crystal & space group & case & theory & γ$_{surf}$ [J m-2] \\
\hline
trigonal KMgSbCl$_6$(11$\bar{2}$0) slab & P312 & 13.4 Å thick & r²SCAN+D3(BJ) & 0.25 \\